DFT results

crystal, case, functional, remark, result
F⁻-induced Si–Si bond scission in the silicon model cluster SiHF2–SiH3 in water, "3 further explicit waters, etchant at 1 mol/L, an alternative to the lowest path found, associative path", LC-ωPBE-D3(BJ)/SMD//B3LYP-D4, this method missed its lab check, Gibbs energy of activation at 25 °C taken as the largest increase from the reactants or any preceding minimum 92.0 kJ/mol
clean Ru(0001), "reaction HfCpCl3 → Hf(C5H5)Cl2* + Cl* (HfCpCl3 = trichloro(cyclopentadienyl)hafnium) at a full inhibitor layer of bis(dimethylamino)dimethylsilane (bound by SiMe2(NMe2)2 → SiC6H17N2* + ½ H2; 1.9 per nm²), 1.57 nm² cell", rev-vdW-DF2//r²SCAN+rVV10, "not checked against measurements; the inhibitors move aside, over an unknown barrier; the top may be a constrained point on the way into the layer", "energy of the transition state with respect to the separated reactants 0.81 eV; ΔE‡ shift of the TS level by the inhibitor (inhibited − uninhibited, best site on each) 3.20 eV"
[Ti(H3SiO4)2(H2O)4]²⁺ dissolved in water, "octahedral, singlet, ligand bound by 2 O, protonated at O ×6; ligand, in any protonation state: silicate", B3LYP-D4/C-PCM with no outer waters, -, O–H bond length for the most positively charged H 0.973 Å; ZPE correction 513.7 kJ/mol; coordination number of the Ti center 6
cation-terminated In0.5Ga0.5As(001)/Al2O3 heterostructure, As atom (bonded to 2 Ga at 2.48 Å and 2 In at 2.62 to 2.63 Å; 7.9 Å into the In0.5Ga0.5As from the interface) in a stack, DFT-HSE06, one small model of the interface; the alloy is an ordered stand-in, ground-state As partial charge from intrinsic atomic orbitals -0.17 e
"amorphous multicomponent oxide with In, Ga and Zn cations in a mole ratio of 5:1:6", "In atom (bonded to 4 O; 3.43 Å from the defect) at an O vacancy holding one H (charge -1; as H on metal; the missing O was bonded to 2 In and 2 Zn; nearest metals Zn at 1.8 Å, In at 2.0 Å, Zn at 2.3 Å, In at 2.7 Å and In at 3.7 Å)", DFT-r2SCAN, "not checked against measurements; a learned potential made the glass; it may ionize in a larger cell; metals trap two of the electrons, and in HSE06 such forms are almost never as stable as charge +1; without the cell's charged background, about 0.2 eV higher per unit of positive charge; with the core hole its sign may differ", initial-state chemical shift of the In 1s binding energy from its mean in the defect-free film 0.61 eV; initial-state In 1s core-level binding energy shift relative to the same atom in the defect-free structure 0.01 eV
substitutional nitrogen impurity (N_O) in an amorphous oxide of Ga and Zn in the atomic ratio 1:5, "at an O site originally bonded to Zn at 1.90 Å, Zn at 1.95 Å, Zn at 1.99 Å, Zn at 2.06 Å", HISS, "a learned potential made the glass; not checked against measurements, and a related check on crystals missed; one site in one model", charge-state transition level (+/-) under the CBM 1.67 eV; charge-state transition level (+/-) referenced to the VBM 1.73 eV
"substitutional Ge_(1−x)B_x (Fd-3m, x = 3.12%, [B] = 1.4×10²¹ cm⁻³)", "periodic array of neutral dopants, at the undoped r2SCAN lattice, no spin-orbit coupling, conduction band edge taken at L", DFT-r2SCAN, not checked against measurements, "relative band velocity at EF (doped/undoped, with the dopant-array band-folding correction) 0.98; Bloch spectral weight of the unfolded band at the Fermi level EF 98 %; B-projected weight of the band at EF 2.3 %; percentage contribution of the replaced atom to the undoped band at the Fermi level 3.1 %"
3C-SiC, "substitutional beryllium on the silicon site, charge -1, 1 unpaired electron, no free-carrier scattering", r²SCAN + T-matrix and Boltzmann transport, this method missed its lab check on dopants that give free carriers; the defect's scattering is probably a little low; leaves out scattering by the defect's spin or reorientation; may not be converged in the phonon mesh, "defect concentration giving ΔκL/κL,0 = −10% at 300 K 1e+19 cm⁻³; defect concentration giving ΔκL/κL,0 = −50% at 300 K 1.5e+20 cm⁻³"
"the aqueous conversion of [Cu(C2H5O7P2)(H2O)4]⁻ (distorted square pyramidal, doublet, ligand bound by 1 phosphoryl O, protonated at alcohol O and phosphoryl O) to [Cu(C2H5O7P2)(H2O)2]⁻ (seesaw, doublet, ligand bound by 2 phosphoryl O, protonated at alcohol O and phosphoryl O)", "balanced by liquid water; ligand, in any protonation state: 1-hydroxyethane-1,1-diphosphonate", PBE0-D3(BJ)/SMD//B3LYP-D4 with no outer waters, not checked against measurements, standard free energy change ΔG° at 25 °C -7.7 kJ/mol
reaction Ir(acac)(CO)2* → Ir(CH3C(O)CC(CH3)O)(CO)2* + H* on Ir(111) precovered with 6.2 CH3 per nm², "1.61 nm² cell, acac: acetylacetonate", harmonic transition-state theory on optB88-vdW//rev-vdW-DF2, "the same calculation in rev-vdW-DF2 missed its lab check on clean surfaces' barriers; the barrier may be too high, as the path starts above the reactants' lowest state; may be too fast, as any rise to the separated fragments isn't counted", "log₁₀ of the forward rate constant kf (s⁻¹) at 200 °C -9.0; log₁₀ of the forward rate constant kf (s⁻¹) at 300 °C -5.3; log₁₀ of the forward rate constant kf (s⁻¹) at 400 °C -2.7; log10(sr) at 300 °C, with sr the reactive sticking coefficient without blocking by the layer -10.7"
"tetragonal P42/nmc phase of ZrO2 with La (3.12% of cation sites) and Ga (3.12% of cation sites), charge-balanced by vacancies on 1.56% of the O sublattice", "stress-free, one quasi-random Zr30LaGaO63 cell", DFT-r2SCAN, the same calculation in r2SCAN+rVV10 missed its lab check, ΔE vs. Pca2_1 -9.1 meV per formula unit
Pd lattice-matched in-plane to an V(100) substrate, -, r²SCAN+rVV10, this method missed its lab check on wetting; the slab's magnetism may be an artefact, "mean adatom binding energy in the first ML, gas-phase atom reference (positive = bound) 5.58 eV; burial energy per atom of the first monolayer, below the substrate's top layer 0.67 eV"
the reaction WO2Cl2* → WOCl2* + O* on W(110), -, harmonic transition-state theory on rev-vdW-DF2, this method missed its lab check on barriers; a pose with a barely broken bond is lower; the saddle has no imaginary mode on a rigid slab; it probably has a faster way to split; further bonds break past the saddle, log₁₀ of the forward rate constant kf (s⁻¹) at 200 °C 10.1; log₁₀ of the forward rate constant kf (s⁻¹) at 300 °C 10.6; log₁₀ of the forward rate constant kf (s⁻¹) at 400 °C 11.0
polar Pca2₁ ZrO2 containing Sr on 3.12% of cation sites together with compensating O-site vacancies on 1.56% of O sites, "(001) film at -3% biaxial strain, one quasi-random Zr31SrO63 cell", r²SCAN+rVV10, -, ρ 6.205 g cm⁻³; effective frequency of the polar phonons 324 1/cm
Gd in place of Zr at the 180° domain wall on (010) in polar orthorhombic (Pca21) ZrO2, "with the tetragonal pattern reversed and the polar layers in register, which is locally Pbca, charge -1, defect at (0, 0, 0) of the non-polar parent's cell, one defect per 54 Å² of wall, wall moving with oxygen crossing the cation plane", r²SCAN+rVV10, not checked against measurements, total barrier to moving the same area of domain wall with no defect present 0.656 eV
"freestanding (101)-oriented Hf0.5Zr0.5O2 thin film 4 cation layers thick, cut from the ferroelectric orthorhombic Pca2_1 phase", "polar axis c, Hf and Zr in alternate planes, with 1 × (F⁻ added on the positive face and O replaced by F on the negative face) per 37 Å² cell", HSE06 on r²SCAN+rVV10 geometries, not checked against measurements; the k-mesh can miss a band edge, "electron affinity from the bulk CBM at the positive polar surface 2.31 eV; EA (bulk band edge, negative polar face) 3.27 eV"